{"compound": "Ga2AlN3", "space_group": "Cm", "system": "Cm order with 44% unlike pairs", "method": "DFT-PBEsol", "formation energy [eV/atom]": -0.92}